Crystal  Symmetry  Case  Theory  Remark  Surface energy [J/m2]
Na2Bi4O7  C2/c  (11-1) slab  r2SCAN+rVV10  -  0.42
CdPo  F-43m  (100) surface  DFT-r2SCAN  -  0.25
Sc3SbTe3  Pm-3m  (210) slab  r2SCAN+rVV10  -  0.69
PaVO5  Pbcm  (001) surface  r2SCAN+rVV10  -  1.07
Au8SnS6  Pna2_1  (110) slab  DFT-r2SCAN  perhaps lowered by a distortion  0.31
Ca3PN  Pm-3m  (110) slab  r2SCAN+rVV10  may be polar  1.89
YOsSi  Pnma  (101) slab  DFT-r2SCAN  -  1.28
In2TeSe4  C2/m  (20-1) slab  r2SCAN+rVV10  -  0.15
RbAu3Cd5  Cmcm  (001) slab  DFT-r2SCAN  -  0.53
Tb2TeS2  Immm  (010) slab  DFT-r2SCAN  -  0.44
GeTe2 (germanium ditelluride)  I-42d  (101) slab  r2SCAN+rVV10  -  0.33
Zr2NiSi  Amm2  (001) slab  DFT-r2SCAN  -  1.55